Calculated properties

CaNb2O4 in Pbcm by DFT-r2SCAN → ε_elec from r2SCAN 7.87
tetragonal Be₂GeSiAs₄ in I-4 by DFT-r2SCAN → ε_elec from r2SCAN 10.39